{"formula": "CaAg2SiSe4", "sg": "I222, No. 23", "xc": "WC", "remark": "doubtful: it includes the strain energy of another functional's geometry", "formation enthalpy [eV/atom]": -0.66}
{"formula": "K2MgSnTe4(100) slab", "sg": "I-42m, No. 121", "case": "8.6 Å film", "xc": "SOGGA", "electron affinity χ [eV]": 3.98}